DFT results

a free-standing (001) film of 6 cation layers cut from polar orthorhombic (Pca21) Hf0.5Zr0.5O2, polar axis c, Hf and Zr in alternate planes, 1×2 cell, with 3 × (F⁻ added on the positive face and O replaced by F on the negative face) per 53 Å² cell / HSE06 on r2SCAN+rVV10 geometries (remark: not checked against measurements; includes the effect of the field from its faces' net charge; it may have no barrier to the lower form; only metastable) / excess energy normalised to surface area, averaged over both sides, taking the crystal and free HF and H2O at 0 K as zero 0.418 J m-2 / E_form referenced to monoclinic P21/c bulk and free molecular HF and H2O at 0 K 182.1 meV per cation
clean (100) surface of TiN, surface Ti atom (bonded to 5 N, and to F of the adsorbate; 0.1 Å above the adsorbate-free surface's top heavy atom; one of 3 alike) beside reacted NF3 (split into N (on N and Ti) and 3 × F (on Ti)), surface coverage 0.86 nm⁻² / RPBE ΔSCF on r2SCAN+rVV10 geometries (remark: its lab check passed, but had no case like this; other products may be lower) / Ti 2p3/2 chemical shift referenced to the substrate's own Ti 2p3/2 line 0.86 eV
reaction of the F⁻ anion with SiH2(OH)–SnH3 (model compound for SiGeSn) that cleaves the Si–Sn linkage in water, 1 M etchant, +3 explicit H2O, direct reaction, no adduct formed / ωB97M-V/C-PCM//B3LYP-D4 (remark: this method missed its lab check) / free energy of the pre-reaction complex with respect to the isolated reactants at 25 °C 24.6 kJ mol⁻¹ / free energy of TS1 (forming Si-F, breaking Si-Sn) relative to isolated reactants at 25 °C 37.6 kJ mol⁻¹ / ΔG of the intermediate vs. separated reactants (bond broken, new group bound to the center, 25 °C) -25.4 kJ mol⁻¹ / relative free energy of the second transition structure (H transfer) at 25 °C, with the sum of the isolated reactants set to zero 2.4 kJ mol⁻¹ / product-complex free energy at 25 °C, referenced to the free reactants -51.7 kJ mol⁻¹
F-terminated amorphous SiO2 (4.1 F nm⁻²), reaction Mo(CO)6 → Mo(CO)5* + CO, at a gas pressure of 10 Pa, in a 1.45 nm² simulation cell / transition-state theory on HSE06-D3(BJ)//r2SCAN+rVV10 (remark: r2SCAN+rVV10 missed its lab check on sticking probabilities; one patch of a glass that a learned potential made; the saddle may be that of another motion; the slab has a lower form) / Arrhenius activation energy of the reaction from the adsorbed state at 250 °C 1.57 eV / log10 of the forward rate constant from the adsorbed state (s⁻¹) at 250 °C -0.8 / log10 of the back-reaction rate constant in s⁻¹ at 250 °C 10.9 / lg of the reactive collision probability at the surface at 250 °C -11.9
Sn-doped BaTiO3 perovskite (6 Sn replacing Ti per 8 f.u.), single SQS cell clamped at its stress-free shape and volume, P4mm space group, pseudocubic setting with a ≤ b ≤ c, one domain, T = 0 K / LDA (remark: not checked against measurements) / effective dielectric constant along the b axis over a ±1 MV/cm field range 26.6 / induced dielectric polarization P_ind (E ∥ b, 1 MV/cm) 2.27 μC/cm2 / stored energy density U under an electric field of 1 MV/cm along b 1.13 J/cm³
otherwise clean Si(001)-2×1 with one C atom substituted at the nearest equivalent top-layer site that is not bonded to the site, reaction SiH2* → SiH* + H* (decomposition of an adsorbed fragment; the group's H moves to a surface Si atom that is bonded to its site) bridging neighbouring atoms of two dimers in one row (Si and Si), periodic surface cell, 2.36 nm² / transition-state theory on r2SCAN+rVV10 (remark: this method missed its lab check on barriers; a state with two lone dangling bonds may have a lower, spin-polarized form) / log10(k/s⁻¹) at 400 °C 6.3 / log10(k/s⁻¹) at 600 °C 7.8 / log10(k/s⁻¹) at 800 °C 8.8 / log10(k/s⁻¹) at 1000 °C 9.5
dimerized Si(100) (2×1) with a monolayer of H, one on each dimer atom, surface Si atom (bonded to 3 Si, and to Si of the adsorbate; level with the adsorbate-free surface's top heavy atom) beside the adsorbed product of the step Si-H* + SiCl4 → Si-SiCl3* + HCl, surface coverage 0.85 nm⁻² / HSE06 ΔSCF on r2SCAN+rVV10 geometries (remark: its lab check passed, but had no case like this; the product may have lower forms) / Si 2p3/2 binding energy (referenced to the vacuum level of the adsorbate-free surface, calibrated to one measured line) 104.14 eV / Si 2p3/2 chemical shift referenced to the substrate's own Si 2p3/2 line 0.23 eV
gaseous Mo(MeCp)(CO)(NO) / PBE0-D3(BJ)//ωB97X-D3(BJ) / triplet energy relative to the singlet state 20.4 kJ mol⁻¹